DFT results

Crystal; Symmetry; Case; Functional; Remark; Result
baddeleyite-type HfO2; -; complex of substitutional S on the O site and substitutional Ta on the Hf site, charge +1, on the O site with 3 Hf at 2.04 to 2.14 Å, atom: S with 1 Ta at 2.32 Å, 4 Hf at 2.40 to 3.21 Å and 8 O at 2.64 to 2.99 Å, part of the defect; DFT-r2SCAN; -; ground-state q_Bader(S) -1.03 e
added sulfur atom in amorphous Ta4N5; -; in one cell, at the highest saddle of the easiest endless path, with nearby atoms N 1.60, Ta 2.45, Ta 2.47, Ta 2.66, Ta 2.92, Ta 3.12 Å away; DFT-r2SCAN; a learned potential made the glass; "Bader charge on S 0.04 e; approximate volume change per added S atom 17.5 Å3; maximum atomic displacement in the host (occurring for N) 0.99 Å"
Ta; P4_2/mnm; S at an interstitial site, most stable position, S coordination: 7 Ta; DFT-r2SCAN; -; "Bader charge on S -1.59 e; S Bader volume 15.7 Å3"
Cu; Fm-3m; (100) cleavage through a layer of substitutional S on Cu sites, 1 S per 4 primitive in-plane unit cells (planar density 3.92 × 10¹⁴ cm⁻²), electrically neutral cell, cleaved between layers initially 1.79 Å apart, S on the relaxed fracture surface; DFT-r2SCAN; -; "Bader charge on S -0.74 e; d_min(S-Cu) 2.534 Å; S height above the topmost host atom 0.19 Å"